First-principles data

alpha-Al2O3 (space group R-3c), P on Al's site, charge -4 by r²SCAN -> Bader charge of one O atom 2.7 Å from the defect center -1.65 e, 2-atom average of the O net atomic charge (Bader) at 2.8 Å from the defect center -1.69 e, Bader charge of one O atom 2.9 Å from the defect center -1.65 e, Bader charge of one Al atom 2.9 Å from the defect center 2.50 e, Bader charge of one Al atom 3.0 Å from the defect center 2.51 e, 2-atom average of the O net atomic charge (Bader) at 3.0 Å from the defect center -1.67 e
SiO2(101) (α-cristobalite, single SiOH: 4.9 nm⁻²), surface O atom (bonded to Si, and to Sn of the adsorbate; 0.4 Å below the adsorbate-free surface's top heavy atom) beside the adsorbed product of the step O-Sn(NMe2)3* + H → O-Sn(NMe2)2* + HNMe2 (earlier: Sn(NMe2)4 binds at O-H and loses NMe2 as HNMe2), coverage 0.61 per nm² by r2SCAN on r2SCAN+rVV10 geometries (remark: the product may have lower forms) -> ground-state QTAIM charge of O -1.49 e, Bader charge of O with the core hole (hole charge included) -0.86 e
OH-terminated amorphous HfO2 (6.7 OH nm⁻²), O atom (in CH3O3S; bonded to S, and to Hf of the surface; one of 2 alike) of reacted MeSO3H (split into CH3O3S (on Hf) and H (on O)), coverage 0.84 per nm² by r2SCAN on r2SCAN+rVV10 geometries (remark: one small patch, and a learned potential made the glass; other products may be lower) -> ground-state QTAIM charge of O -1.39 e, Bader charge of O with the core hole (hole charge included) -0.80 e, number of electrons gained by the adsorbate on core-hole formation from Bader analysis, which overestimates the charge transfer 0.15, difference between the highest and lowest initial-state O 1s shifts of like atoms 0.07 eV